With r2SCAN+rVV10 with PBEsol's Born charges and ε∞, we obtain for MgO in the rock-salt structure ((001) film, -1% epitaxial strain, I4/mmm phase, pseudocubic a ≤ b, monodomain, at constant strain and T = 0 K) (remark: not checked against measurements; r2SCAN+rVV10 misses the rise in permittivity seen in real (Be,Mg)O films) an orientationally averaged static dielectric constant of 9.14, a static ε_r perpendicular to the film surface of 10.4, an ε_s along a of 8.52, a static dielectric constant along b of 8.52 and a static dielectric tensor component ε_cc of 10.4.

With DFT (LDA), we obtain for polar orthorhombic (Pca21) ZrO2 with Al on 6.25% of the cation sites and compensating vacancies on 1.56% of the O sites ((111) film at +2% biaxial strain, one quasi-random Zr30Al2O63 cell) (remark: not checked against measurements) a mean static dielectric constant at fixed strain of 29.3, an out-of-plane static dielectric constant at fixed strain of 31.5, an ε_∞ (mean) of 5.35, a static dielectric constant along the long a axis at fixed strain of 21.7, a clamped static relative permittivity along b of 30.1 and an ε_c at fixed strain (static, polar axis) of 36.3.

With DFT-PBEsol, we obtain for rutile TiO2 with 1 Ge for Ti in 8 formula units ((101) film clamped to the lattice of SnO2, space group P1, the ideal rutile cell's axes, single domain at 0 K and fixed strain) (remark: the same calculation in r2SCAN+rVV10 missed its lab check; the cell is polar, so this may be a frozen ferroelectric's response; undoped rutile TiO2 comes out much too soft) an orientationally averaged static dielectric constant of 56.0, a static ε_r perpendicular to the film surface of 67.2, an ε_s along a of 47.5, a static dielectric constant along b of 47.7 and a static dielectric tensor component ε_cc of 72.8.

Calculations on a CaTiO₃-based perovskite alloy with 4 La on the Ca sublattice and 4 Ga on the Ti sublattice per 8 formula units (1 SQS cell, unstressed, sp. gr. P1, a_pc ≤ b_pc ≤ c_pc, monodomain, 0 K, const. strain) with DFT-PBEsol (remark: the same calculation in r2SCAN+rVV10 missed its lab check; the perovskite cell's tilts and polarity may come from its cation order; the cell is polar, so this may be a frozen ferroelectric's response; r2SCAN+rVV10 overestimates undoped CaTiO3's permittivity) yield an orientationally averaged static dielectric constant of 75.5, an ε_s along a of 72.0, a static dielectric constant along b of 109 and a static dielectric tensor component ε_cc of 44.9.

Calculations on O-deficient, Sr-doped monoclinic Hf₀.₅Zr₀.₅O₂ (P21/c), 6.25% of cation sites holding Sr and 3.12% of O sites empty for charge neutrality (unstressed, disorder represented by a single Hf₁₅Zr₁₅Sr₂O₆₂ quasirandom cell) with r2SCAN+rVV10 yield a mean static dielectric constant at fixed strain of 18.6, a minimum principal static dielectric constant (clamped, constant strain) of 15.5, an intermediate principal value of the clamped static dielectric tensor of 19.7 and a largest principal static dielectric constant at fixed strain of 20.4.

Calculations on a CaTiO₃-based perovskite alloy with 2 La on the Ca sublattice and 2 Ga on the Ti sublattice per 8 formula units (one quasi-random cell, stress-free, space group Pm, pseudocubic axes a ≤ b ≤ c, single domain at 0 K and fixed strain) with r2SCAN+rVV10 with PBEsol's Born charges and ε∞ (remark: this method missed its lab check; the perovskite cell's tilts and polarity may come from its cation order; functionals disagree over twofold along one direction; the cell is polar, so this may be a frozen ferroelectric's response; r2SCAN+rVV10 overestimates undoped CaTiO3's permittivity) yield an orientationally averaged static dielectric constant of 201, an ε_s along a of 254, a static dielectric constant along b of 268 and a static dielectric tensor component ε_cc of 80.6.

Calculations on t-phase ZrO₂ (P42/nmc) with 3.12% Be (cation-site basis) and 1.56% compensating O vacancies (O-site basis) (epitaxially strained to the (001) plane of the polar phase at -2% biaxial strain, in its own lowest-energy orientation, single Zr₃₁BeO₆₃ SQS) with DFT (LDA) (remark: the same calculation in r2SCAN+rVV10 missed its lab check) yield a mean static dielectric constant at fixed strain of 34.3, a clamped out-of-plane static dielectric constant with the c axis lying in the film plane of 42.1, a minimum principal static dielectric constant (clamped, constant strain) of 21.7, an intermediate principal value of the clamped static dielectric tensor of 38.2 and a largest principal static dielectric constant at fixed strain of 43.0.

With r2SCAN+rVV10 with PBEsol's Born charges and ε∞, we obtain for a (100) TiO₂/ZrO₂ SL (anatase) (1 and 1 cation planes in turn, stress-free, space group P21/m, the ideal anatase cell's axes, single domain at 0 K and fixed strain) (remark: this method missed its lab check) an orientationally averaged static dielectric constant of 26.4, an out-of-plane ε_s of 21.8, an ε_s along a of 22.3, a static dielectric constant along b of 38.5 and a static dielectric tensor component ε_cc of 18.6.

With DFT (LDA), we obtain for (La,Ce):Hf₀.₅Zr₀.₅O₂, tetragonal P42/nmc, 6.25% La plus 3.12% Ce cation-site substitution with compensating vacancies on 1.56% of O sites (unstressed, disorder represented by a single Zr₁₅Hf₁₄La₂CeO₆₃ quasirandom cell) (remark: the same calculation in r2SCAN+rVV10 missed its lab check) a mean static dielectric constant at fixed strain of 36.9, a minimum principal static dielectric constant (clamped, constant strain) of 25.4, an intermediate principal value of the clamped static dielectric tensor of 37.9 and a largest principal static dielectric constant at fixed strain of 47.4.

With DFT (LDA), we obtain for rutile TiO2 with 1 Hf for Ti in 8 formula units ((101) film clamped to the lattice of SnO2, space group P1, the ideal rutile cell's axes, single domain at 0 K and fixed strain) (remark: the same calculation in r2SCAN+rVV10 missed its lab check; for one orientation of the dopants; the cell is polar, so this may be a frozen ferroelectric's response; undoped rutile TiO2 comes out much too soft) an orientationally averaged static dielectric constant of 125, a static ε_r perpendicular to the film surface of 131, an ε_s along a of 97.2, a static dielectric constant along b of 98.3 and a static dielectric tensor component ε_cc of 178.

With DFT-r2SCAN, we obtain for monoclinic (P21/c) HfO2 with Sc on 6.25% of the cation sites and compensating vacancies on 1.56% of the O sites (clamped to the polar phase's (111) plane at -2% biaxial strain, in its own lowest orientation, one quasi-random Hf30Sc2O63 cell) (remark: not checked against measurements; the monoclinic phase is strongly distorted) a mean static dielectric constant at fixed strain of 20.5, a static permittivity normal to the film at fixed strain, with its long axis at about 55° to the film's normal, its twofold axis at about 55° to the film's normal and the normal within its acute angle of 20.6, an ε_∞ (mean) of 4.52, a minimum principal static dielectric constant (clamped, constant strain) of 14.9, an intermediate principal value of the clamped static dielectric tensor of 20.1 and a largest principal static dielectric constant at fixed strain of 26.5.

Calculations on t-phase Hf₀.₅Zr₀.₅O₂ (P42/nmc) with 12.5% Gd (cation-site basis) and 3.12% compensating O vacancies (O-site basis) (epitaxially strained to the (111) plane of the polar phase at 0% biaxial strain, in its own lowest-energy orientation, single Hf₁₄Zr₁₄Gd₄O₆₂ SQS) with DFT-PBEsol (remark: the same calculation in r2SCAN+rVV10 missed its lab check; the tetragonal cell is distorted, and is tetragonal only on average; nearer to cubic than to tetragonal) yield a mean static dielectric constant at fixed strain of 33.0, a clamped out-of-plane static dielectric constant, with the fourfold axis tilted about 55° from the normal of 28.6, a minimum principal static dielectric constant (clamped, constant strain) of 27.9, an intermediate principal value of the clamped static dielectric tensor of 33.4 and a largest principal static dielectric constant at fixed strain of 37.8.

Calculations on monoclinic (P21/c) ZrO2 with Gd on 6.25% of the cation sites and Nb on 6.25% of the cation sites (stress-free, one quasi-random Zr28Gd2Nb2O64 cell) with r2SCAN+rVV10 yield a mean static dielectric constant at fixed strain of 20.9, a minimum principal static dielectric constant (clamped, constant strain) of 16.6, an intermediate principal value of the clamped static dielectric tensor of 22.2 and a largest principal static dielectric constant at fixed strain of 23.8.

With DFT (LDA), we obtain for polar orthorhombic (Pca21) HfO2 with B on 6.25% of the cation sites and compensating vacancies on 1.56% of the O sites (stress-free, one quasi-random Hf30B2O63 cell) a mean static dielectric constant at fixed strain of 20.6, a static dielectric constant along the long a axis at fixed strain of 18.3, a clamped static relative permittivity along b of 21.8 and an ε_c at fixed strain (static, polar axis) of 21.6.

Calculations on t-phase HfO₂ (P42/nmc) with 3.12% Sr (cation-site basis) and 1.56% compensating O vacancies (O-site basis) (epitaxially strained to the (001) plane of the polar phase at -3% biaxial strain, in its own lowest-energy orientation, single Hf₃₁SrO₆₃ SQS) with DFT-PBEsol (remark: the same calculation in r2SCAN+rVV10 missed its lab check; the tetragonal cell is distorted, and is tetragonal only on average) yield a mean static dielectric constant at fixed strain of 38.0, a static relative permittivity perpendicular to the film (constant strain, fourfold axis normal to the film) of 30.7, a minimum principal static dielectric constant (clamped, constant strain) of 24.5, an intermediate principal value of the clamped static dielectric tensor of 30.2 and a largest principal static dielectric constant at fixed strain of 59.3.

With DFT-HSE06, we obtain for t-phase ZrO₂ (P42/nmc) with 6.25% Nd (cation-site basis) and 1.56% compensating O vacancies (O-site basis) (unstressed, disorder represented by a single Zr₃₀Nd₂O₆₃ quasirandom cell) (remark: the same calculation in r2SCAN+rVV10 missed its lab check; the cell is held, and may deform if free) a mean static dielectric constant at fixed strain of 45.2, a minimum principal static dielectric constant (clamped, constant strain) of 22.2, an intermediate principal value of the clamped static dielectric tensor of 50.4 and a largest principal static dielectric constant at fixed strain of 62.9.

Calculations on O-deficient, Y-doped monoclinic Hf₀.₅Zr₀.₅O₂ (P21/c), 6.25% of cation sites holding Y and 1.56% of O sites empty for charge neutrality (epitaxially strained to the (001) plane of the polar phase at +1% biaxial strain, in its own lowest-energy orientation, single Hf₁₅Zr₁₅Y₂O₆₃ SQS) with DFT-PBEsol (remark: not checked against measurements) yield a mean static dielectric constant at fixed strain of 19.6, a static permittivity normal to the film at fixed strain, with its long axis along the film's normal and its twofold axis in the film's plane of 16.6, an ε_∞ (mean) of 5.05, a minimum principal static dielectric constant (clamped, constant strain) of 16.4, an intermediate principal value of the clamped static dielectric tensor of 21.0 and a largest principal static dielectric constant at fixed strain of 21.5.

Calculations on P21/c ZrO₂ co-doped with 6.25% Al and 6.25% Ga on the cation sublattice, charge-compensated by vacancies on 3.12% of O sites (unstressed, disorder represented by a single Zr₂₈Al₂Ga₂O₆₂ quasirandom cell) with DFT (LDA) yield a mean static dielectric constant at fixed strain of 18.5, a minimum principal static dielectric constant (clamped, constant strain) of 16.2, an intermediate principal value of the clamped static dielectric tensor of 18.9 and a largest principal static dielectric constant at fixed strain of 20.5.

Calculations on perovskite BaTiO₃:Hf (3 Hf_Ti per 8 f.u.) (one quasi-random cell, stress-free, space group Cm, pseudocubic axes a ≤ b ≤ c, single domain at 0 K and fixed strain) with DFT (LDA) (remark: the same calculation in r2SCAN+rVV10 missed its lab check; the cell is polar, so this may be a frozen ferroelectric's response) yield an orientationally averaged static dielectric constant of 47.7, an ε_s along a of 52.9, a static dielectric constant along b of 45.2 and a static dielectric tensor component ε_cc of 45.2.

With DFT (LDA), we obtain for tetragonal (P42/nmc) HfO2 with Er on 6.25% of the cation sites and compensating vacancies on 1.56% of the O sites (clamped to the polar phase's (001) plane at 0% biaxial strain, in its own lowest orientation, one quasi-random Hf30Er2O63 cell) (remark: the same calculation in r2SCAN+rVV10 missed its lab check; the tetragonal cell is distorted, and is tetragonal only on average; linear only in small fields) a mean static dielectric constant at fixed strain of 33.1, a clamped out-of-plane static dielectric constant with the c axis lying in the film plane of 37.2, a minimum principal static dielectric constant (clamped, constant strain) of 21.0, an intermediate principal value of the clamped static dielectric tensor of 33.3 and a largest principal static dielectric constant at fixed strain of 45.0.

Calculations on monoclinic (P21/c) HfO2 (clamped to the polar phase's (101) plane at +2% biaxial strain, in its own lowest orientation) with DFT-r2SCAN (remark: not checked against measurements) yield a mean static dielectric constant at fixed strain of 17.8, a static permittivity normal to the film (at fixed strain, with its long axis at about 45° to the film's normal, its twofold axis in the film's plane and the normal within its obtuse angle) of 19.9, an ε_∞ (mean) of 4.68, a minimum principal static dielectric constant (clamped, constant strain) of 15.1, an intermediate principal value of the clamped static dielectric tensor of 17.8 and a largest principal static dielectric constant at fixed strain of 20.5.

Calculations on Pca21-phase ZrO₂ containing Ce on 12.5% of the cation sites, the dopants grouped on adjacent sites (unstrained Zr₂₈Ce₄O₆₄ supercell) with DFT-r2SCAN yield a mean static dielectric constant at fixed strain of 28.9, a static dielectric constant along the long a axis at fixed strain of 23.9, a clamped static relative permittivity along b of 30.4 and an ε_c at fixed strain (static, polar axis) of 32.5.

With DFT (LDA), we obtain for perovskite SrTiO3 with 1 La for Sr and 1 Al for Ti in 4 formula units (lowest arrangement found, (001) film clamped to the lattice of SrVO3, space group P2, pseudocubic axes a ≤ b, single domain at 0 K and fixed strain) (remark: the same calculation in r2SCAN+rVV10 missed its lab check; for one orientation of the dopants; omits the quantum motion that keeps real SrTiO3 non-polar) an orientationally averaged static dielectric constant of 71.1, a static ε_r perpendicular to the film surface of 60.8, an ε_s along a of 59.4, a static dielectric constant along b of 93.2 and a static dielectric tensor component ε_cc of 60.8.

Calculations on Hf₀.₅Zr₀.₅O₂ (monoclinic, P21/c) (epitaxially strained to the (101) plane of the polar phase at -2% biaxial strain, in its own lowest-energy orientation, single Hf₁₆Zr₁₆O₆₄ SQS) with DFT (LDA) (remark: not checked against measurements; the monoclinic phase is strongly distorted) yield a mean static dielectric constant at fixed strain of 24.9, a static permittivity normal to the film (at fixed strain, with its long axis at about 45° to the film's normal, its twofold axis in the film's plane and the normal within its acute angle) of 21.9, an ε_∞ (mean) of 5.13, a minimum principal static dielectric constant (clamped, constant strain) of 16.7, an intermediate principal value of the clamped static dielectric tensor of 22.2 and a largest principal static dielectric constant at fixed strain of 35.8.